{"formula": "PO_ads on molybdenum (110)", "xc": "optB88-vdW//rev-vdW-DF2", "remark": "the same calculation in rev-vdW-DF2 missed its lab check", "formation energy (against H2O(g), PH3(g) and H2(g)) [eV]": -2.51}
{"formula": "ring fragment cyclo[C(C(C)(CH2))CHCHCCHCH] adsorbed on the Ru(10-11) facet", "xc": "r²SCAN+rVV10//rev-vdW-DF2", "remark": "the same calculation in rev-vdW-DF2 missed its lab check", "formation energy (against CH4(g) and H2(g)) [eV]": 8.34}
{"formula": "Cl_i in a-InGaZnO4", "case": "site where it relaxes to chloride at q = -1, with a Cl–In bond of 2.64 Å and a Cl–Zn bond of 2.64 Å, Fermi level at the CBM, referenced to ½Cl2", "xc": "r²SCAN", "remark": "a learned potential made the glass; not checked against measurements; one site in one model", "formation energy (charge -1) [eV]": -1.65}
{"formula": "CHC_ads on rhodium (111)", "xc": "rev-vdW-DF2", "remark": "this method missed its lab check", "formation energy (against CH4(g) and H2(g)) [eV]": 2.44}